DFT results

| Formula | Symmetry | Functional | ΔE$_{f}$ [eV/atom] |
|---|---|---|---|
| LiScBi | No. 216 | r2SCAN | -0.36 |
| Sc$_{4}$Te$_{3}$I$_{2}$ | No. 164 | vdW-DF-cx | -1.18 |